{"formula": "RbRh5S8", "sg": "No. 12", "case": "temperature: 600, bands: hse06, carriers: holes, doping: 19", "xc": "r²SCAN's bands fitted to HSE06's (with spin-orbit coupling)", "electronic band gap used (HSE06 hybrid functional, spin-orbit effects included) [eV]": 1.42}
{"formula": "CuHfIr2LiSn2Zr", "sg": "No. 160", "case": "temperature: 600, bands: hse06, carriers: holes, doping: 19", "xc": "r²SCAN's bands fitted to HSE06's (with spin-orbit coupling)", "electronic band gap used (HSE06 hybrid functional, spin-orbit effects included) [eV]": 1.07}